Computed values

| Compound | Symmetry | System | Theory | Remark | Result |
|---|---|---|---|---|---|
| NbMoN2 | P-6m2, no. 187 | - | GGA-PBE | doubtful | near-Fermi-level density of states (DOS, window half-width ≈ 0.4 eV) 0.477 states/eV per atom |
| Sc2Au2SnGe | P-4m2, no. 115 | - | r²SCAN | - | bulk modulus B 104 GPa |
| ordered Ga0.625Al0.375As | P3m1, no. 156 | Ge_Ga defect (site 5 of 5), 1/15 substitution | PBE+D3 | doubtful: it includes the strain energy of another functional's geometry | substitution energy E_sub 1.11 eV |
| AgCu2Sn | Ama2, no. 40 | - | GGA-PBE | - | formation energy per atom 0.05 eV per atom |